At the harmonic transition-state theory on r2SCAN+rVV10//rev-vdW-DF2 level, the reaction HCOOH* → CHOH* + O* on Ru(0001) precovered with 1.3 chd per nm² (1.59 nm² cell, chd: 1,3-cyclohexadiene) (remark: the same calculation in rev-vdW-DF2 missed its lab check on clean surfaces' barriers; the search may have missed a lower arrangement of the layer; any barrier to entering the layer is left out) shows a log10 of the reaction probability per collision from the gas (300 °C, if the layer doesn't block it) of -2.2.
According to harmonic transition-state theory on RPBE//rev-vdW-DF2, MoCl₅* → MoCl₄* + Cl* on Mo(321) already carrying 7.2 × 10¹⁴ CO/cm² (surface cell area 1.11 nm²) (remark: the layer rearranges into a higher form than its reference, and a lower one may exist; any barrier to entering the layer is left out; may be too fast, as any rise to the separated fragments isn't counted) has a log10 of the reaction probability per collision from the gas (300 °C, if the layer doesn't block it) of 0.0.
At the harmonic transition-state theory on rev-vdW-DF2 level, O₂* dissociation to 2 O* on Rh(211) + 1.7 hfac/nm² (1.78 nm² cell, hfac: hexafluoroacetylacetonate) (remark: this method missed its lab check on clean surfaces' barriers; the layer has a lower arrangement that the search missed; the search may have missed a lower arrangement of the layer; any barrier to entering the layer is left out) shows a log10 of the reaction probability per collision from the gas (300 °C, if the layer doesn't block it) of 0.0.